Simulation summary

[RPBE] C54 TiSi2(001) / 7.7 C atoms per nm² / bcc Mo(110) junction, bottom-to-top sequence, commensurate at 4:11 surface unit cells, largest strain 2%, close-packed rows of consecutive crystals misoriented by 13°, indexed with a < b < c (remark: the same calculation in r2SCAN missed its lab check; an idealized interface; the parted faces rebuild; a lower structure may exist): work of separation (at the weakest cut) = 2.59 J/m²
[RPBE] Σ79 (11 1 6)[11-2] symmetric tilt grain boundary in bcc W (remark: not checked against measurements): work of separation = 4.27 J/m²
[r2SCAN] Σ37 (610)[001] symmetric tilt grain boundary in fcc Au (remark: not checked against measurements; a lower structure may exist): work of separation = 1.71 J/m²
[RPBE] bcc Ta Σ11[1-10](113) symmetric tilt GB (remark: not checked against measurements): work of separation = 3.84 J/m²
[r2SCAN] Σ89 (850)[001] symmetric tilt grain boundary in fcc Al (remark: not checked against measurements): work of separation = 1.70 J/m²
[PBEsol] Σ19 (32-50)[0001] symmetric tilt grain boundary in hcp Hf (remark: not checked against measurements; the work of separation may be too high; may not be converged; may depend on the cell's size): work of separation = 3.66 J/m²
[r2SCAN] Σ43 (761)[-111] symmetric tilt grain boundary in fcc Cu (remark: not checked against measurements): work of separation = 3.03 J/m²
[RPBE] Σ53 (720)[001] symmetric tilt grain boundary in fcc Rh (remark: not checked against measurements): work of separation = 3.05 J/m²
[r2SCAN] interlayer of oxygen (3.2 atoms/nm²) sandwiched between Si-terminated (111) surfaces of fluorite-structure NiSi2, written from bottom to top, close-packed rows parallel, upper lead a twin of the lower (remark: this method missed its lab check; an idealized interface; the parted faces rebuild): work of separation (at the weakest cut) = 1.73 J/m²
[PBEsol] Σ9 (111)/(-1-15)[1-10] asymmetric tilt grain boundary in CsCl-type IrAl (remark: not checked against measurements): work of separation = 3.67 J/m²
[RPBE] Σ3 ATGB with boundary planes (55-1) and (117) and tilt axis [1-10] in cubic rock-salt ZrN (remark: not checked against measurements; a lower structure may exist; the cut leaves faces that lie above the crystal's plain ones): work of separation = 2.83 J/m²
[PBEsol] Σ3 (22-1)/(001)[1-10] asymmetric tilt grain boundary in fcc Ir (remark: not checked against measurements): work of separation = 4.86 J/m²
[PBEsol] the Σ7 (111) twist grain boundary in diamond-cubic Ge (remark: not checked against measurements; may depend on the cell's size): work of separation = 1.73 J/m²
[HSE06] the Σ3 (55-1)/(117)[1-10] asymmetric tilt grain boundary in diamond-cubic Si (remark: not checked against measurements; may not be converged; may depend on the cell's size): work of separation = 2.60 J/m²
[RPBE] Σ51 (117)[1-10] symmetric tilt grain boundary in CsCl-type RuAl (remark: not checked against measurements): work of separation = 3.32 J/m²
[RPBE] the Σ13 (320)[001] symmetric tilt grain boundary in L12 Al3Sc (remark: not checked against measurements; a lower structure may exist; the cut leaves faces that lie above the crystal's plain ones): work of separation = 2.21 J/m²
[HSE06] Σ5 (210)[001] symmetric tilt grain boundary in rutile TiO2 (remark: not checked against measurements; may depend on the cell's size; a lower structure may exist): work of separation = 0.93 J/m²
[r2SCAN] Cl-decorated interface (11.5 Cl/nm²) between the Al and Al2 terminations of θ-CuAl2(110), written bottom/top, parallel close-packed rows (remark: this method missed its lab check; an idealized interface; a small or negative work is unsure; a lower structure may exist): work of separation (at the weakest cut) = 0.03 J/m²
[r2SCAN] bcc Mo(110) / 7.1 N atoms per nm² / bcc W(110) junction, bottom-up, ≤ 0.3% lattice strain, aligned close-packed directions (remark: this method missed its lab check; an idealized interface): work of separation (at the weakest cut) = 4.20 J/m²
[HSE06] (201) twinning boundary in the β polymorph of Ga2O3 (remark: not checked against measurements; may depend on the cell's size): work of separation = 1.79 J/m²
[RPBE] Σ67 (776)[1-10] symmetric tilt grain boundary in bcc Mo (remark: not checked against measurements): work of separation = 3.77 J/m²
[RPBE] the (33-61)[1-100] symmetric tilt grain boundary in hcp Ru (remark: not checked against measurements; may depend on the cell's size): work of separation = 4.77 J/m²
[PBEsol] interface between two B20 CoSi(001) slabs with 2.6 interfacial O atoms per nm², written bottom/top, parallel close-packed rows (remark: the same calculation in r2SCAN missed its lab check; an idealized interface; the parted faces rebuild): work of separation (at the weakest cut) = 3.50 J/m²
[PBEsol] Σ15 (5-12)[11-2] symmetric tilt grain boundary in rock-salt TiN (remark: not checked against measurements): work of separation = 2.25 J/m²